Simulation summary

r2SCAN predicts that B for Si in plane 1 (site 4, with 3 Ti and 3 Si as neighbours) at a contact of amorphous Ti0.50Si0.50 on Si, sample 13 has a dopant-induced volume change of -20.0 Å^3, a residual energy E_res after removing the dopant of -0.0092 eV and an absolute value of the volume change that persists after the dopant is removed of 11 Å^3.
r2SCAN (VASP, unrelaxed, k points: 4) gives As for Ge in the film (site 6, with 5 Ti and 2 Si as neighbours) at a contact of amorphous Ti0.50(Si,Ge)0.50 on Si0.5Ge0.5, sample 6 an energy change on segregation from the bulk of -1.10 eV and an electron SBH shift of -0.015 eV.
LDA (Quantum ESPRESSO, on a learned potential's structure, mesh ang: 32) predicts that a (10-12) grain boundary in ruthenium with sulfur replacing the host atom at the more open site has a per-defect segregation energy of -0.74 eV and a specific grain-boundary energy of 0.4 J/m2.
RPA (VASP) gives the -3%-strained Ir(1 ML)/Pd(111) surface with adsorbed oxygen an O adsorption energy at 1/4 ML coverage of -1.76 eV and a differential O adsorption energy from 1/4 to 1/2 ML of -1.36 eV.
HSE06 gives Sb hopping along Si⁰-Si¹⁺-O at a Si(001)/SiO2 interface, model B (entry 66: Si-Si 2.44 Å, Si-O-Si 167°) a formation energy referenced to the atom in crystalline Si of 1.42 eV, a reaction energy ΔE for the diffusion step of 0.750 eV and an E_mig of 1.84 eV.
HSE06 (CP2K, on relaxed structures, arrangements: 3, auxiliary basis: admm-tz2p, spin orbit: False, test path: True) predicts that Si diffusion via Si⁰-Ge-O (Ge on the Si³⁺ site) in SiO2/Si(001) interface model A (entry 1, d(Si-Si) = 2.39 Å, ∠Si-O-Si = 118°) has an E_mig of 1.27 eV.
HSE06 (VASP, layers: 4) gives O2 on Ir(111) covered by a single atomic layer of Rh (no coadsorbates) an O2 dissociation barrier height of 0.00 eV and a reaction energy for dissociative O2 adsorption of -3.74 eV.
r2SCAN (VASP, on a learned potential's structure) gives sulfur diffusion via Si³⁺-O-Si⁴⁺ across site 26 (Si-O-Si bond angle of 138°) in model B of the SiO2/Si(110) interface an E_mig of 0.22 eV.